Calculations on an isolated Ru adatom on W(110) with 25% Co in the top layer with DFT-PBEsol (remark: the added element's arrangement is assumed) yield a place-exchange energy with a surface atom of 0.972 eV.

Calculations on the reaction of adsorbed Zn(C<sub>2</sub>H<sub>5</sub>) with adsorbed H to form adsorbed Zn and adsorbed C<sub>2</sub>H<sub>6</sub> on Co(0001) with optB88-vdW//rev-vdW-DF2 (remark: this method puts whole depositions too far uphill) yield a reaction energy for separately adsorbed reactants and products of -0.10 eV.

Calculations on wurtzite Al<sub>0.67</sub>Sc<sub>0.33</sub>N with 16.7% Y on the cation sublattice ((0001) film, -1% epitaxial strain, one Al<sub>24</sub>Sc<sub>16</sub>Y<sub>8</sub>N<sub>48</sub> SQS supercell) with DFT-r2SCAN (remark: not checked against measurements) yield an ε<sub>⊥</sub>^S (static, E ⊥ c) of 10.57 and a static dielectric constant parallel to c at constant strain, ε<sub>∥</sub>^S of 14.70.

With DFT (LDA), we obtain for w-AlN with 18.8% Ge and 6.25% compensating vacancies on the cation sublattice (no applied stress, one SQS realization with cell contents Al<sub>36</sub>Ge<sub>9</sub>N<sub>48</sub>) a stiffened longitudinal acoustic velocity along c of 9.57 km/s.

With rev-vdW-DF2, we obtain for the reaction 1/2 [Cu(iPr-amd)]2(g) + 7/2 [Al(CH3)2Cl]2(g) + 7/2 H2(g) → CuAl2(s) + Al(iPr-amd)(CH3)2(g) + 4 Al(CH3)3(g) + 7 HCl(g) (iPr-amd: N,N'-diisopropylacetamidinate) (remark: this method missed its lab check, putting depositions too far uphill) an electronic energy change of the reaction, ΔE of 10.31 eV, a ΔG<sub>rxn</sub> (200 °C, each gas at 1 bar) of 6.39 eV, a ΔG<sub>rxn</sub> (300 °C, each gas at 1 bar) of 5.62 eV and a ΔG<sub>rxn</sub> (400 °C, each gas at 1 bar) of 4.87 eV.

Calculations on gaseous C2F5COF (name: pentafluoropropionyl fluoride) with PBE0-D3(BJ)//ωB97X-D3(BJ) yield a vertical ionization potential of 12.42 eV and an adiabatic ionization potential of 11.83 eV.

With RPBE//rev-vdW-DF2, we obtain for HCHO(ads) → HCO(ads) + H(ads) on Si-terminated tetragonal WSi<sub>2</sub>(112) (remark: not checked against measurements) a reaction energy for separately adsorbed reactants and products of 0.27 eV.

Calculations on ruthenium cluster (4 atoms) on SiO<sub>2</sub> (α-cristobalite, (101) surface, 4.9 NH<sub>2</sub> per nm²) (most stable of the structures adsorbed flat) with r2SCAN+rVV10 (remark: may include a change of the surface itself; the surface is metastable, as it has a lower form; the flat form isn't level) yield a minimum Ru–Ru distance within the cluster of 2.23 Å, a shortest distance to a surface N atom of 2.21 Å, a Σq_Bader over the cluster atoms of -0.12 e, a cluster-projected net spin moment, Hirshfeld scheme of 0.1 μ_B and a cluster–support adhesion energy, E<sub>adh</sub> (gas-phase cluster fixed in the adsorbed geometry as reference, positive for binding) of 2.60 eV.

Calculations on Ru_Rh at the (110) APB in cubic RhAl (rhodium aluminide) in Pm-3m (fault vector 1/2[1-11], slid laterally off the ideal configuration) with DFT-r2SCAN (remark: not checked against measurements) yield an E<sub>seg</sub> at the site nearest the fault plane, negative for binding of 0.674 eV and an E<sub>seg</sub> at the most stable site near the fault, negative for binding of 0.153 eV.

Calculations on SOCl2 adsorbed on bare monoclinic ZrO2(-111) (coverage 0.75 per nm², reacted: split into SOCl (on O and Zr) and Cl (on Zr), 1 S-Cl bond opened) with rev-vdW-DF2//r2SCAN+rVV10 (remark: not checked against measurements; other products may be lower) yield a reactive adsorption energy from the gas (negative if exothermic) of -2.72 eV.

Calculations on gaseous SiF2Cl2 (name: dichlorodifluorosilane) with binary-encounter-Bethe (BEB) theory on Hartree-Fock orbitals with an ωB97M-V threshold (remark: not checked against measurements) yield a rate coefficient for ionization by electron impact (Maxwell–Boltzmann distribution, k_BT_e = 2 eV) of 6.1e-17 m³/s, a rate coefficient for ionization by electron impact (Maxwell–Boltzmann distribution, k_BT_e = 3 eV) of 7.9e-16 m³/s, a rate coefficient for ionization by electron impact (Maxwell–Boltzmann distribution, k_BT_e = 5 eV) of 7.4e-15 m³/s and a rate coefficient for ionization by electron impact (Maxwell–Boltzmann distribution, k_BT_e = 10 eV) of 5e-14 m³/s.

Calculations on a freestanding 2.99-nm-thick (110)-oriented thin film of cubic CoAl (cobalt monoaluminide) in Pm-3m (15 atomic layers thick, [001] transport direction, T = 300 K) with DFT-PBEsol (remark: not checked against measurements) yield a ballistic-limit G/W (chemical potential shift Δμ = -0.2 eV) of 20.5 G₀/nm, a ballistic-limit G/W (chemical potential shift Δμ = -0.1 eV) of 19.4 G₀/nm, a ballistic-limit G/W (chemical potential shift Δμ = +0.1 eV) of 22.8 G₀/nm and a ballistic-limit G/W (chemical potential shift Δμ = +0.2 eV) of 28.6 G₀/nm.

Calculations on a surface Mo atom (bonded to 10 Mo, and to Mg of the adsorbate; 0.1 Å below the adsorbate-free surface's top heavy atom; one of 2 alike) beside intact adsorbed MgCp2 on clean Mo(110) (adsorbed at a surface density of 0.89 × 10¹⁴ per cm²) with r2SCAN ΔSCF on r2SCAN+rVV10 geometries (remark: its lab check passed, but had no case like this; partly dissociated, with a bond stretched by over 18%) yield a Mo 3d5/2 core-level binding energy (CLBE, Fermi-level reference, aligned to one measured peak) of 227.45 eV, a Mo 3d5/2 CLS relative to the substrate component of -0.44 eV, an initial-state component of the Mo 3d5/2 binding energy shift with respect to the substrate line of -0.35 eV and a Mo 3d5/2 core-level shift from the substrate line (final-state part only) of -0.09 eV.

With binary-encounter-Bethe (BEB) theory on Hartree-Fock orbitals with an ωB97M-V threshold, we obtain for gaseous TeHBr (name: bromohydridotellurium) (remark: not checked against measurements) a rate coefficient for ionization by electron impact (Maxwell–Boltzmann distribution, k_BT_e = 2 eV) of 5.4e-16 m³/s, a rate coefficient for ionization by electron impact (Maxwell–Boltzmann distribution, k_BT_e = 3 eV) of 3.7e-15 m³/s, a rate coefficient for ionization by electron impact (Maxwell–Boltzmann distribution, k_BT_e = 5 eV) of 2e-14 m³/s and a rate coefficient for ionization by electron impact (Maxwell–Boltzmann distribution, k_BT_e = 10 eV) of 8.6e-14 m³/s.

With CCSD(T)//ωB97X-D3(BJ), we obtain for the gas-phase dissociative ionization e⁻ + GeMe(vinyl) → Ge(vinyl)⁺ + CH3 + 2 e⁻ (remark: not checked against measurements) a thermochemical onset at 0 K of 9.64 eV.

With DFT-r2SCAN, we obtain for the complex formed by sulfur substituting for oxygen and the zinc vacancy (S<sub>O</sub>–V<sub>Zn</sub>) in ZnO (zinc monoxide) (charge state -2) (remark: such values missed their lab check, which had only other elements) a Zn 2p binding-energy shift from the defect-free crystal in the initial-state approximation (average of 3 atoms 2.7 Å from the defect center) of -0.33 eV, a Zn 2p E<sub>B</sub>(defective) − E<sub>B</sub>(pristine) in the initial-state picture for an atom 3.0 Å from the defect centre of -0.91 eV, a Zn 2p binding-energy shift from the defect-free crystal in the initial-state approximation (average of 4 atoms 3.3 Å from the defect center) of -0.94 eV, a Zn 2p binding-energy shift from the defect-free crystal in the initial-state approximation (average of 2 atoms 3.6 Å from the defect center) of -0.87 eV and a Zn 2p binding-energy shift from the defect-free crystal in the initial-state approximation (average of 2 atoms 3.9 Å from the defect center) of -0.92 eV.

With DD-r2SCAN, we obtain for chromium substituting for gallium (Cr<sub>Ga</sub>) in monoclinic InGaZnO<sub>4</sub> (indium gallium zinc oxide) in P2/m (ordered-cation model, ground-state structure for each q) (remark: not checked against measurements) a (1+/2+) level relative to the valence band maximum of 0.58 eV, a pressure coefficient of ε(+2/+1) − E<sub>V</sub> of -21 meV/GPa and a d[E<sub>C</sub> − ε(+2/+1)]/dP of 44 meV/GPa.

Calculations on the reaction Ti(cyclo[CCHCHCHCHCH])* → Ti* + cyclo[CCHCHCHCHCH]* on Si-terminated C54-TiSi2(111) with harmonic transition-state theory on optB88-vdW//rev-vdW-DF2 (remark: the same calculation in rev-vdW-DF2 missed its lab check on barriers; only an estimate, as no saddle converged) yield a log10 k<sub>fwd</sub> (s⁻¹) at 200 °C of 3.2, a log10 k<sub>fwd</sub> (s⁻¹) at 300 °C of 5.0, a log10 k<sub>fwd</sub> (s⁻¹) at 400 °C of 6.3 and a log₁₀(k_−1/s⁻¹), reverse step, per site with θ = 1 for each reacting adsorbate, T = 300 °C of 12.2.

With r2SCAN-D4//ωB97X-D3(BJ), we obtain for the electron-induced dipolar dissociation of gaseous SbHCl<sub>2</sub> into H⁻ and SbCl<sub>2</sub>⁺ (remark: not checked against measurements) a thermochemical onset at 0 K of 10.17 eV.

With scalar-relativistic r2SCAN, we obtain for an isolated pair of neutral He and Pt atoms (lowest electronic state found, spin-unrestricted) a net number of unpaired electrons at 0.8 Å of 0.00, a net number of unpaired electrons at 0.9 Å of 0.00, a net number of unpaired electrons at 1 Å of 0.00, a net number of unpaired electrons at 1.1 Å of 0.00, a net number of unpaired electrons at 1.2 Å of 0.00 and a net number of unpaired electrons at 1.3 Å of 0.00.

With scalar-relativistic r2SCAN, we obtain for an isolated system of one neutral argon atom and one neutral gold atom (zero of energy at infinitely separated atoms, lowest electronic state obtained) (remark: not checked against measurements) an interaction energy at a separation of 0.7 Å of 655.7 eV, an interaction energy at a separation of 0.8 Å of 392.2 eV, an interaction energy at a separation of 0.9 Å of 239.7 eV, an interaction energy at a separation of 1 Å of 150.8 eV, an interaction energy at a separation of 1.1 Å of 97.19 eV and an interaction energy at a separation of 1.2 Å of 63.53 eV.

With ωB97M-V//ωB97X-D3(BJ), we obtain for gaseous IrCl⁺ (quartet, cation of: iridium monochloride) (remark: the doublet is spin-contaminated, so the true gap may differ much) an E<sub>el</sub>(doublet) − E<sub>el</sub>(quartet) of 0.47 eV.

Calculations on the reaction Ru(CH3NC(CH2)NCH3)(Me-amd)(CO)2* → Ru(Me-amd)(CO)2* + CH3NC(CH2)NCH3* on Ru(10-11) (Me-amd: N,N'-dimethylacetamidinate) with optB88-vdW//rev-vdW-DF2 (remark: the same calculation in rev-vdW-DF2 missed its lab check) yield an activation energy (E<sub>a</sub>) relative to the adsorbed reactant state of 0.66 eV.

With HSE06-D3(BJ)//r2SCAN+rVV10, we obtain for the reaction RuCpEt(CO)2 → Ru(C5H5)(CO)2* + Et* (RuCpEt(CO)2 = dicarbonyl(cyclopentadienyl)(ethyl)ruthenium) on native copper oxide modeled as Cu<sub>2</sub>O(100) with 5.6 bridging OH nm⁻² (simulation cell cross-section 1.43 nm²) (remark: not checked against measurements; the path runs on past a lower product) an energy change of reaction from isolated reactants to adsorbed products of 0.82 eV.

Calculations on a vacancy of N in wurtzite AlN in P63mc (charge +1, atom: N with 4 Al at 1.86 to 1.92 Å, 3.1 Å from the defect) with DFT-r2SCAN (remark: the vacancy's electrons may be shared out unevenly) yield a ground-state q<sub>Bader</sub>(N) of -2.40 e and a Δq<sub>Bader</sub>(N) relative to the pristine bulk of 0.00 e.

With DFT-r2SCAN, we obtain for the 24 Zn atoms in amorphous ternary oxide containing indium and zinc in a mole ratio of 2 to 1 (melt-quench model no. 2, without defects) (remark: not checked against measurements; a learned potential made the glass) a site-averaged Zn 1s binding energy shift ΔE<sub>B</sub> neglecting final-state effects for the 21 atoms with a first coordination shell of 4 O, relative to the overall Zn average of 0.05 eV and a site-averaged Zn 1s binding energy shift ΔE<sub>B</sub> neglecting final-state effects for the 3 atoms with a first coordination shell of 5 O, relative to the overall Zn average of -0.38 eV.

Calculations on an O atom (neighbours Zn at 1.91 Å (which has 4 O), Zn at 1.92 Å (4 O), Zn at 2.01 Å (4 O), Zn at 2.02 Å (5 O); 2.46 Å from the defect) at interstitial H (charge 0; as H on metal; nearest metals Zn at 1.8 Å, In at 2.0 Å, Zn at 3.1 Å, In at 3.1 Å and Zn at 3.1 Å) in amorphous multicomponent oxide with In, Ga and Zn cations in a mole ratio of 4:2:3 with DFT-r2SCAN (remark: a learned potential made the glass; the structure isn't a minimum in HSE06; this form is never the stable one in HSE06) yield a ¹⁷O a<sub>iso</sub> of -23.4 MHz, a ¹⁷O hyperfine tensor eigenvalue closest to zero of -8.5 MHz, a ¹⁷O hyperfine principal value (intermediate in magnitude) of -8.7 MHz and a largest-magnitude principal component of the oxygen-17 hyperfine interaction of -53.0 MHz.

With PBEsol on rescaled r2SCAN geometries, we obtain for a freestanding 0.56-nm-thick (001)-oriented thin film of orthorhombic NiSi (nickel monosilicide) in Pnma (8-atomic-layer slab, Si-terminated on both sides, unrelaxed spacing of 0.59 Å to the subsurface Ni layer) (remark: a slightly lower magnetic state may exist) a density of states at the Fermi level of 0.603 states/(eV atom).

With ωB97M-V//ωB97X-D3(BJ), we obtain for the gas-phase ligand exchange Co(acac)2 + BH3 → CoH(acac) + BH2OC(CH3)(CHC(CH3)(O)) (acac: acetylacetonate) a transmission coefficient κ (Eckart tunneling, highest TS, 100 °C) of 1, a transmission coefficient κ (Eckart tunneling, highest TS, 200 °C) of 1, a transmission coefficient κ (Eckart tunneling, highest TS, 300 °C) of 1 and a transmission coefficient κ (Eckart tunneling, highest TS, 400 °C) of 1.

With r2SCAN+rVV10//rev-vdW-DF2, we obtain for COOH_ads → CO<sub>2</sub>_ads + H_ads on aluminum-terminated Al<sub>3</sub>Ta(110) (remark: not checked against measurements) a reaction energy for separately adsorbed reactants and products of -0.08 eV.

Calculations on Au_4/β-Mo<sub>2</sub>N(001) (bare surface) (putative global minimum, unreacted with the surface) with RPBE (remark: the same calculation in r2SCAN+rVV10 missed its lab check; the program warned about an electronic state) yield a ΔE for detaching one adatom to infinite separation on the surface of 0.08 eV.

Calculations on the indium vacancy (V<sub>In</sub>) in c-diindium trioxide (charge +2, spin 3/2, on the In site with 6 O at a mean 2.19 Å, about C2 symmetry, nucleus: In with 6 O at 2.13 to 2.23 Å, 2.18 Å from the atom with the most spin, mean of 2 alike) with DD-PBE0 on HSE06 geometries (remark: a lower, rearranged state exists; the state is in doubt; the ground state is unsure; the isotropic part lacks core polarization) yield an isotropic hyperfine coupling constant a<sub>iso</sub> for ¹¹⁵In of -29.7 MHz and an anisotropic ¹¹⁵In hyperfine interaction constant b (A∥ = a + 2b) of -0.66 MHz.